Within DFT (r2SCAN), FeRh3Ga2 (space group P-3m1) is found to have a single-crystal elastic constant C11 of 323 GPa, a single-crystal elastic constant C12 of 185 GPa, a single-crystal elastic constant C13 of 140 GPa, a single-crystal elastic constant C33 of 361 GPa, a single-crystal elastic constant C44 of 72.3 GPa and a single-crystal elastic constant C14 of -31.9 GPa. Within DFT (r2SCAN), C4NiSr3 (space group C2/m) is found to have a single-crystal elastic constant C44 of 30.7 GPa, a single-crystal elastic constant C55 of 37.7 GPa, a single-crystal elastic constant C66 of 16.0 GPa, a single-crystal elastic constant C15 of -37.0 GPa, a single-crystal elastic constant C25 of 17.2 GPa and a single-crystal elastic constant C35 of 17.2 GPa. Within DFT (r2SCAN), V2Cr2C3 (space group C2/m) is found to have a single-crystal elastic constant C11 of 380 GPa, a single-crystal elastic constant C12 of 118 GPa, a single-crystal elastic constant C13 of 95.6 GPa, a single-crystal elastic constant C22 of 404 GPa, a single-crystal elastic constant C23 of 92.0 GPa and a single-crystal elastic constant C33 of 414 GPa. Fe6LaMo6O36Sr11 (space group P1) was studied in r2SCAN+U, where its single-crystal elastic constant C45 equals 2.3 GPa, its single-crystal elastic constant C46 equals 18.7 GPa and its single-crystal elastic constant C56 equals -4.0 GPa. Within DFT (r2SCAN), F6HgV (space group R-3) is found to have a single-crystal elastic constant C11 of 34.5 GPa, a single-crystal elastic constant C12 of 9.4 GPa, a single-crystal elastic constant C13 of 20.1 GPa, a single-crystal elastic constant C33 of 46.1 GPa, a single-crystal elastic constant C44 of 19.3 GPa and a single-crystal elastic constant C14 of -8.6 GPa. Within DFT (r2SCAN), As2CoRh (space group P21/m) is found to have a single-crystal elastic constant C46 of -10.0 GPa. Within r2SCAN+rVV10, C6H10INO2 (space group P-1) is found to have a single-crystal elastic constant C11 of 15.4 GPa, a single-crystal elastic constant C12 of 7.4 GPa, a single-crystal elastic constant C13 of 8.3 GPa, a single-crystal elastic constant C22 of 20.8 GPa, a single-crystal elastic constant C23 of 10.7 GPa and a single-crystal elastic constant C33 of 25.6 GPa. Within r2SCAN+rVV10, C16H12N2NiO5 (space group P-1) is found to have a single-crystal elastic constant C24 of 8.3 GPa, a single-crystal elastic constant C25 of -3.5 GPa, a single-crystal elastic constant C26 of -7.2 GPa, a single-crystal elastic constant C34 of -1.6 GPa, a single-crystal elastic constant C35 of -0.6 GPa and a single-crystal elastic constant C36 of -4.3 GPa. Cr6DyGe6 (space group Amm2) was studied in DFT (r2SCAN), where its single-crystal elastic constant C11 equals 263 GPa, its single-crystal elastic constant C12 equals 46.2 GPa, its single-crystal elastic constant C13 equals 52.1 GPa, its single-crystal elastic constant C22 equals 152 GPa, its single-crystal elastic constant C23 equals 12.6 GPa and its single-crystal elastic constant C33 equals 158 GPa. Within DFT (r2SCAN), InMg4Sn5 (space group P4/mmm) is found to have a single-crystal elastic constant C11 of 68.7 GPa, a single-crystal elastic constant C12 of 36.2 GPa, a single-crystal elastic constant C13 of 41.8 GPa, a single-crystal elastic constant C33 of 50.4 GPa, a single-crystal elastic constant C44 of 9.0 GPa and a single-crystal elastic constant C66 of 4.4 GPa. Within r2SCAN+rVV10, InSn2GeTe4 (space group P2/m) is found to have a single-crystal elastic constant C44 of 40.4 GPa, a single-crystal elastic constant C55 of 37.3 GPa, a single-crystal elastic constant C66 of 28.3 GPa, a single-crystal elastic constant C15 of -15.4 GPa, a single-crystal elastic constant C25 of 16.8 GPa and a single-crystal elastic constant C35 of 0.1 GPa. SSn3Zr5 (space group P63/mcm) was studied in DFT (r2SCAN), where its single-crystal elastic constant C11 equals 236 GPa, its single-crystal elastic constant C12 equals 82.1 GPa, its single-crystal elastic constant C13 equals 62.6 GPa, its single-crystal elastic constant C33 equals 209 GPa and its single-crystal elastic constant C44 equals 71.9 GPa.